lone F ad-atom on Re(0001)
functional: r2SCAN+rVV10
remark: this method missed its lab check on barriers; a lower route may have been missed
hopping diffusion barrier in the easiest direction: 0.312 eV

Si0.75Ge0.25(001)/SiO2 interface with Si0.75Ge0.25 pseudomorphically strained to Si, Si dangling bond (backed by two Si and one Ge, a model of the Pb1 centre) with added O near the interface, distance from interface 1 into the Si0.75Ge0.25: 1.0 Å
functional: HSE
remark: one site in one model; shallow levels aren't counted; a lower structure may be missing; the passivant also bonds to other atoms; its rebonding leaves an atom further out short of a bond; its depth differs with its charge
stable charge with the Fermi level at the VBM of Si0.75Ge0.25: 0.00 e
stable charge with the Fermi level at the CBM of Si0.75Ge0.25: -1 e

baddeleyite-type hafnium oxide, Sc–Zr complex (Sc_Hf–Zr_Hf), charge +1, spin 1, about C1 symmetry, nucleus: Hf with 7 O at 2.04 to 2.24 Å, 2.16 Å from the atom with the most spin
functional: HSE
remark: the isotropic part lacks core polarization
isotropic ¹⁷⁷Hf hyperfine coupling a: -8.94 MHz
axial ¹⁷⁷Hf hyperfine coupling b (A∥ = a + 2b): -0.41 MHz

wurtzite zinc oxide, Os dopant on a Zn site, total spin moment of 2 μB in the +2 charge state and 3 μB in the +1 charge state, with a metastable structure in the +2 charge state
functional: HSE
remark: a lower electronic state was found; the spin is unsure; such barriers missed their lab check, and real ones can be far lower
classical capture barrier from the configuration-coordinate curves (hole capture at charge +1): 0.28 eV

hydroxylated monoclinic ZrO2(-111), with 4.5 bridging OH per nm², C atom (in C5H7O2; bonded to O and 2 C; one of 2 alike) of reacted acetylacetone (enol) (split into C5H7O2 (on Zr) and H (on O)), coverage 0.75 per nm²
functional: PBEsol ΔSCF on r2SCAN+rVV10 geometries
remark: not checked against measurements; other products may be lower; less sure, as electrons probably drifted into a level that the hole pulls down
core-level C 1s binding-energy shift (relative to C bonded to O and 2 C in gaseous Hacac, C-O 1.25 Å, C-C 1.43 to 1.50 Å): -1.22 eV

gas-phase formation of SiF3N(CH3)2 and HF from SiF4 and HN(CH3)2 by protonolysis
functional: transition-state theory with Eckart tunneling on PBE0-D3(BJ)//ωB97X-D3(BJ)
remark: the same calculation in ωB97M-V missed its lab check on rates
log10 of the rate constant in cm³ molecule⁻¹ s⁻¹ (100 °C, high-pressure limit): -25.2
log10 of the rate constant in cm³ molecule⁻¹ s⁻¹ (200 °C, high-pressure limit): -22.9
log10 of the rate constant in cm³ molecule⁻¹ s⁻¹ (300 °C, high-pressure limit): -21.3
log10 of the rate constant in cm³ molecule⁻¹ s⁻¹ (400 °C, high-pressure limit): -20.2

isolated Sc atom on suspended graphene with a 555-777 reconstructed double vacancy, at the top of the penetration barrier
functional: r2SCAN+rVV10
distance from the sheet's mid-plane: 0.20 Å
Bader charge of Sc: 1.76 e
shortest Sc-C distance: 1.97 Å
deformation energy of the sheet: 9.58 eV

the gas-phase ligand exchange Mo(CH2CHCH2)Cp(CO)2 + SiCl4 → MoCpCl(CO)2 + SiCl3CH2CHCH2
functional: transition-state theory with Eckart tunneling on ωB97M-V//ωB97X-D3(BJ)
remark: not checked against measurements; part of the path wasn't followed, so the barrier may be higher
log10 of the reaction probability per collision (100 °C, high-pressure limit): -28.6
log10 of the reaction probability per collision (200 °C, high-pressure limit): -23.9
log10 of the reaction probability per collision (300 °C, high-pressure limit): -20.8
log10 of the reaction probability per collision (400 °C, high-pressure limit): -18.6

Al(C2H5)F2_ads → Al(C2H5)F_ads + F_ads on aluminum-terminated NiAl(100)
functional: rev-vdW-DF2
Al-F distance in the transition state (breaking bond): 3.09 Å
magnitude of the transition state's imaginary frequency (rigid slab): 53 cm-1
net Bader charge on the adsorbate in the transition state: -1.55 e
zero-point correction to the forward barrier: -0.02 eV

α-quartz SiO2(0001) with 9.7 Q2 silanols (OH groups) per nm², etch step (*O)2Si(OH)2 + HF(g) + MeOH(g) → (*O)2SiF(OH) + CH3OH(g) + H2O(g) (HF replacing OH, with MeOH as the proton's relay), 1.44 nm² slab cell
functional: transition-state theory on HSE06-D3(BJ)//r2SCAN+rVV10
remark: r2SCAN+rVV10 missed its lab check on barriers; the products lie above the transition state
log10 of the rate constant of crossing the barrier in s⁻¹ (from the adsorbed state, 25 °C): -1.8
log10 of the rate constant of crossing the barrier in s⁻¹ (from the adsorbed state, 250 °C): 4.3
log10 of the rate constant of crossing the barrier in s⁻¹ (from the adsorbed state, 600 °C): 7.5

a-Ga-Zn-O (cation ratio Ga:Zn = 1:1), O atom (neighbours Ga at 1.82 Å (which has 4 O), Ga at 1.90 Å (3 O), Zn at 1.96 Å (4 O); 3.5 Å from the defect) at an O vacancy (charge 0; the missing O was bonded to 3 Ga; nearest metals Ga at 1.5 Å, Ga at 1.9 Å, Ga at 2.1 Å, Zn at 3.2 Å and Zn at 3.6 Å)
functional: r2SCAN ΔSCF
remark: not checked against measurements; a learned potential made the glass; includes a lasting rearrangement of the glass
core-level O 1s binding-energy shift (relative to its element's mean in the defect-free film): -0.21 eV

F_O in amorphous In-Zn oxide (In:Zn = 1:3), E_F = E_C, relative to ½F2 and ½O2, O site bonded in the pristine host to Zn at 1.95, 2.00 and 2.03 Å and In at 2.05 Å
functional: HSE
remark: a learned potential made the glass; not checked against measurements; one site in one model; includes a lasting rearrangement of the glass
formation energy (charge +1): -1.17 eV

hydroxylated anatase TiO2(001) at a terminal OH coverage of 4.7 nm⁻², C atom (in CH3O; bonded to 3 H and O) of the adsorbed product of the step OH* + MeOH → OMe* + H2O, coverage = 0.78/nm2
functional: HSE06 ΔSCF on r2SCAN+rVV10 geometries
remark: the real surface's full reconstruction is left out; the product may have lower forms
core-level C 1s binding energy (from the vacuum level of the adsorbate-free surface, calibrated to one measured line): 291.70 eV

a-In-Ga-O (cation ratio In:Ga = 1:2), O atom (neighbours Ga at 1.86 Å (which has 5 O), Ga at 1.93 Å (5 O), In at 2.44 Å (6 O); 2.87 Å from the defect) at an O vacancy (charge +2; the missing O was bonded to 1 In and 2 Ga; nearest metals Ga at 2.1 Å, Ga at 2.4 Å, Ga at 2.8 Å, In at 3.2 Å and Ga at 3.4 Å), broadened by 1 eV, energy scale aligned to the experimental peak of ZnO
functional: r2SCAN with half a core hole
remark: not checked against measurements; a learned potential made the glass; includes a lasting rearrangement of the glass
peak cross-section of the O K-edge absorption (1st of 4 peaks): 0.82 Mb
peak cross-section of the O K-edge absorption (2nd of 4 peaks): 1.01 Mb
peak cross-section of the O K-edge absorption (3rd of 4 peaks): 0.91 Mb
peak cross-section of the O K-edge absorption (4th of 4 peaks): 0.49 Mb

Si–Ge bond cleavage in SiH2(GeH3)-GeH3 (a cluster model of SiGe) by F⁻ in aqueous solution, without additional explicit water molecules, etchant 1 mol L⁻¹, associative route
functional: ωB97M-V/C-PCM//B3LYP-D4
remark: this method missed its lab check; the change with temperature is unreliable; rough, as its top isn't a saddle; with so few waters the barrier may be far off; ωB97M-V's barriers for Ge and SiGe are far above those from measured etch rates
log10 of the Eyring rate per bond in s⁻¹ (80 °C, 1 mol/L of etchant): 8.2

zinc-blende gallium arsenide (F-43m), As interstitial, total spin moment of 0 μB in the +1 charge state and 1 μB in the 0 charge state, with a metastable structure in the 0 charge state
functional: r²SCAN
remark: such energies were too low in their lab check
vertical photoionization energy (electron release from charge 0): 0.86 eV
vertical emission energy if radiative (hole capture at charge 0): 0.10 eV

w-aluminum nitride, Zr–H complex (Zr_Al–H_i), q = -1, S = 1/2, approximate Cs symmetry
functional: DD-PBE0 on HSE06 geometries
net spin on all the Al atoms: 0.18 electrons
net spin on all the H atoms: 0.07 electrons
net spin on all the N atoms: 0.23 electrons
net spin on all the Zr atoms: 0.52 electrons

MgSe2Zn (P-4m2), Ru dopant on a Zn site, alloy with an ordered atomic arrangement
functional: HSE
remark: less sure for a partly filled d or f shell; the host's gap may be too narrow
transition level above valence band (+2/+1): 0.45 eV
transition level below conduction band (+2/+1): 2.50 eV
transition level above valence band (+1/0): 0.91 eV
transition level below conduction band (+1/0): 2.03 eV
transition level above valence band (0/-1): 2.28 eV
transition level below conduction band (0/-1): 0.66 eV

Y,V co-doped antipolar orthorhombic Pbca ZrO2 with 3.12% Y and 3.12% V on the cation sites, σ = 0, single SQS configuration, Zr30YVO64
functional: r2SCAN+rVV10
volume per cation site: 33.60 Å³

O interstitial near the amorphous HfO2/amorphous InGa3Zn2O8 interface, 0.2 Å from interface 1 inside amorphous InGa3Zn2O8, coordinated by 1 Hf + 1 O + 1 Zn in the 0 charge state and by 1 Hf + 1 In + 1 Zn in the -2 state
functional: HSE
remark: one site in one model; the defect moves or rebonds away from this site; its depth differs with its charge
net spin moment (charge state -2): 0.00 μB
length of the O atom's shortest bond, to In (charge state -2): 2.064 Å
intrinsic atomic orbital (IAO) charge of the O atom (charge state -2): -0.95 e

reaction W((CH3)3CN)2(N(CH3)2)2(g) + CH3CH(CH3)OH(g) → W(s) + 2 CH3C(CH3)NH(g) + CH3C(CH3)O(g) + 2 CH3NCH2(g) + 2 CH4(g)
functional: ωB97M-V with measured sublimation enthalpies
remark: this method missed its lab check
reaction enthalpy at 298 K: 1.96 eV

Pb at the Σ3 (111)[1-10] symmetric tilt grain boundary in fcc Cu, most stable site, one solute atom per 0.66 nm²
functional: r²SCAN
shortest Pb-Cu distance from the solute: 2.63 Å
Bader charge of the Pb solute: 0.12 e
Voronoi volume of the Pb solute: 13.1 Å³

the reaction N(CH3)2* → CH3NCH2* + H* on Al-terminated D023-ZrAl3(110)
functional: rev-vdW-DF2
C-H distance in the transition state (breaking bond): 2.05 Å
magnitude of the transition state's imaginary frequency (rigid slab): 56 cm-1
net Bader charge on the adsorbate in the transition state: -0.88 e
zero-point correction to the forward barrier: -0.15 eV

gallium phosphide (F-43m), Ga-site Cu impurity at the Lomer edge dislocation with P core, Burgers vector 1/2⟨110⟩, line along ⟨110⟩, glide plane (001), core structure: 5/7 ring, one defect per 15.4 Å of line
functional: r²SCAN
remark: this method missed its lab check in Si; includes the potential of a charged line, which depends on the cell; the crystal between the cell's cores is strongly sheared
binding energy to the dislocation (positive if they attract, charge -2): 1.27 eV
binding energy to the dislocation (positive if they attract, charge -1): 0.90 eV

Ni_i in Si-rich a-SiN:H with 13 at.% H, electron chemical potential at midgap
functional: HSE06 on r2SCAN geometries
remark: not checked against measurements; the glass is a bond-switching model
most stable charge state: 0.00 e

W substituting for Si at the Σ11 (113)[1-10] symmetric tilt grain boundary in fluorite NiSi2, one solute atom per 0.72 nm²
functional: GGA-PBEsol
remark: not checked against measurements; the cut leaves faces that lie above the crystal's plain ones
Rice-Wang change in the work of separation per solute atom (negative if embrittling) (solute left where the cleavage finds it): 2.37 eV

amorphous In-Zn oxide (In:Zn = 1:5), O atom (bonded to 1 In and 3 Zn; 2.98 Å from the defect) at interstitial H (charge +1; as a hydroxyl; nearest metals Zn at 2.4 Å, Zn at 2.4 Å, Zn at 2.5 Å, Zn at 2.6 Å and Zn at 2.7 Å)
functional: HSE06 on r2SCAN geometries
remark: such values missed their lab check; a learned potential made the glass; includes a lasting rearrangement of the glass
quadrupole coupling C_Q of ¹⁷O: 2.54 MHz

pristine β-Ga2O3(010), gain peak (mostly the antisymmetric deformation of CH3 bonded to Si; the higher in wavenumber of 2 such) in the infrared difference spectrum (after less before, reacting groups only, field normal to the surface, 20 cm-1 line width) of the step SiMe3(NMe2) → SiMe3* + NMe2*, 1.4 nm² per periodic cell
functional: r2SCAN+rVV10
remark: not checked against measurements; the product may have lower forms
infrared intensity gained (per cell, as that of one line of the same height): 4.8 km/mol

a-In-Ga-O (cation ratio In:Ga = 2:1), O atom (bonded to 2 In and 1 Ga at 1.81 to 2.28 Å), melt-quench model no. 8, without defects
functional: r²SCAN
remark: such values missed their lab check; a learned potential made the glass
quadrupole coupling C_Q of ¹⁷O: 5.01 MHz
field-gradient asymmetry η: 0.52

c-indium oxide, Cd dopant on an In site, In(C2) site, q = -1
functional: r²SCAN
distance from Cd to O (the 2 nearest O): 2.23 Å
stretching force constant between Cd and O (the 2 nearest O): 4.8 eV/Å²
distance from Cd to O (the 3rd to 4th nearest O): 2.33 Å
stretching force constant between Cd and O (the 3rd to 4th nearest O): 2.3 eV/Å²
distance from Cd to O (the 5th to 6th nearest O): 2.35 Å
stretching force constant between Cd and O (the 5th to 6th nearest O): 2.3 eV/Å²

bare (100) surface of MgO, band of the symmetric Si-C stretch of CH3 bonded to Si (mixed with the Si-C stretch of CH3 bonded to Mg and Si; one mode per cell) at the reacting site after the step SiMe3(NMe2) → SiMe3* + NMe2*, 1.4 nm² per periodic cell
functional: r2SCAN+rVV10
remark: such values missed their lab check in r2SCAN+rVV10; the product may have lower forms
harmonic wavenumber: 639 cm-1

clean hexagonal La2O3(0001), C atom (bonded to 3 H and Si; one of 3 alike) of intact adsorbed SiMe3(NMe2), coverage = 0.83/nm2
functional: r2SCAN ΔSCF on r2SCAN+rVV10 geometries
remark: not checked against measurements
initial-state part of the C 1s shift (relative to C bonded to 3 H and Si in gaseous SiMe3(NMe2)): 0.48 eV